First-principles data

HgAgTlSe3 (Cm, No. 8); r²SCAN+rVV10; net spin moment: 0.00 μB per atom
BaAg2SiTe4 (I222, No. 23); r2SCAN; volume: 32.6 Å³ per atom
Al2PtTe4 (I4/m, No. 87); r2SCAN; modulus of rigidity (G): 21 GPa; Young's modulus of elasticity: 48 GPa
GaNiNaF6 (P312, No. 149); r²SCAN+U (remark: the magnetic order is undecided); net spin moment: 0.22 μB per atom
LiEuPSe4 (Ama2); r²SCAN+rVV10; ΔEf: -1.05 eV per atom
Be2BP2 (P2/m); r2SCAN; D_calc: 2.27 g/cc; formation energy with respect to competing phases: 338 meV per atom; E_coh: 4.14 eV per atom
Al3Zr2C4 (P63/mmc, No. 194); r2SCAN; D_calc: 4.79 g/cc; formation energy with respect to competing phases: -8 meV per atom; E_coh: 6.45 eV per atom; electronic DOS g(EF): 0.10 per eV per atom; vs experiment: Al3Zr2C4 (P63mc): density 4.73 g/cm³ (ceramic)
3R-FeCuO2, double counting: following, kelvin: 600; PBEsol+DMFT at 600 K, paramagnetic; PM-state E_gap (DMFT): 2.9 eV; largest long-time local moment (z component, paramagnetic DMFT): 4.7 μB; maximum root-mean-square z component of the instantaneous local moment in DMFT: 4.76 μB; vs experiment: FeCuO2 (R-3m): band gap 1.5 eV (p-type)
Ir2Ti2Ca3O12 (P1, No. 1); r²SCAN+rVV10; D_calc: 6.00 g/cc; formation energy with respect to competing phases: 62 meV per atom; E_coh: 5.94 eV per atom; electronic DOS g(EF): 0.24 per eV per atom
Os3As2P4 (Pnnm); DD-r²SCANH with spin-orbit coupling; calculated band gap: 1.08 eV
Be2MgN2 (P-3m1, No. 164); r²SCANh; calculated band gap: 5.51 eV
Li3Al3O2C4N8 (P-3m1, No. 164); r2SCAN; D_calc: 2.64 g/cc; formation energy with respect to competing phases: 96 meV per atom; E_coh: 5.52 eV per atom
Mn7V2O10 (P-1); r²SCAN+U; ΔEf: -2.08 eV per atom
Lu6Sr4O13 (P21/m, No. 11); r²SCANh; net spin moment: 0.00 μB per atom
FeAgCl3 (Cmcm, No. 63); r2SCAN; volume: 20.1 Å³ per atom
cubic perovskite TaCsO3; r²SCANh; calculated Eg^dir: 2.99 eV; D_calc: 8.72 g/cc